nitrogen in-diffusion at Mo(100), 1.3 N nm⁻², initial state: lowest-energy site ≤ 2.15 Å deep, final state: lowest-energy site 2.15–4.3 Å deep by r2SCAN+rVV10 + harmonic transition-state theory on rescaled rev-vdW-DF2 geometries and vibrations (remark: the same calculation in rev-vdW-DF2 missed its lab check; run without spin, though it may be magnetic) -> rate constant at 200 °C expressed as log₁₀(k/s⁻¹) -3.6, rate constant at 300 °C expressed as log₁₀(k/s⁻¹) -0.7, rate constant at 400 °C expressed as log₁₀(k/s⁻¹) 1.3
vitreous La₂Si₂O₇, reaction Si-O + NH3 → Si-NH2 + H-O of one molecule with one Si-O bond, at one 1.62 Å bond chosen for a low-energy saddle point, where the Si under attack has 4 O neighbours and the leaving O has 1 Si and 2 La, its other bonds lying at 85° and 125° to this one by transition-state theory on r2SCAN+rVV10 (remark: not checked against measurements; a learned potential made the glass; other bonds change too; may be several orders of magnitude too high; the search is unsure in glasses with a metal; the highest of 3 saddles; includes the molecule's move from another atom, where it may react more easily; a higher saddle may lie on the way; no tunnelling or back reaction) -> log10(k/s⁻¹) at 25 °C, with the molecule already next to the bond -12.5
silicon in-diffusion at Rh(110), 1.6 Si atoms/nm², from the most stable surface site to the most stable site 2.15–4.3 Å below the surface by rev-vdW-DF2 + harmonic transition-state theory (remark: not checked against measurements; a whole plane shifted sideways, so it may depend on the slab's size; the saddle leads to a state with a displaced host atom) -> rate constant at 200 °C expressed as log₁₀(k/s⁻¹) -31.7, rate constant at 300 °C expressed as log₁₀(k/s⁻¹) -24.0, rate constant at 400 °C expressed as log₁₀(k/s⁻¹) -18.6
outward diffusion of F at the Ni-terminated δ-Ni₂Si(100) surface, axes b < a < c, weakest-bound atom of a 9.6 F atoms/nm² adlayer (5 per cell), rest left on the surface, from its most stable site within 2.15 Å below the surface to its most stable surface site by r2SCAN+rVV10 + harmonic transition-state theory on rescaled rev-vdW-DF2 geometries and vibrations (remark: not checked against measurements; the layer reconstructs the surface, and other reconstructions may be lower; a whole plane shifted sideways, so it may depend on the slab's size; the saddle leads to a state with another adatom moved) -> rate constant at 200 °C expressed as log₁₀(k/s⁻¹) 10.3, rate constant at 300 °C expressed as log₁₀(k/s⁻¹) 10.7, rate constant at 400 °C expressed as log₁₀(k/s⁻¹) 11.0
amorphous GeS2, reaction S-S + HBr → S-Br + H-S of one molecule with one S-S bond, at one 2.06 Å bond picked as typical, with the attacked S bonded to 1 S and 1 Ge, and the leaving S to 1 S and 1 Ge at an angle of 94° to the bond by transition-state theory on r2SCAN+rVV10 (remark: not checked against measurements; a learned potential made the glass; may be several orders of magnitude too high; no tunnelling or back reaction) -> log10(k/s⁻¹) at 25 °C, with the molecule already next to the bond -15.9, reaction rate per bond at 25 °C in equilibrium with a gas reservoir at 1 bar (log10 of the value in s⁻¹) -16.9
near-surface B out-diffusion in Cu(100), absorbed B (up to 2.15 Å deep) to adsorbed, each in its lowest-energy site, 1.7 atoms/nm² by BEEF-vdW + harmonic transition-state theory on rescaled rev-vdW-DF2 geometries and vibrations (remark: not checked against measurements; a host atom moved far off its site; metastable, as a structure with a displaced host atom lies lower) -> rate constant at 200 °C expressed as log₁₀(k/s⁻¹) 11.1, rate constant at 300 °C expressed as log₁₀(k/s⁻¹) 11.4, rate constant at 400 °C expressed as log₁₀(k/s⁻¹) 11.6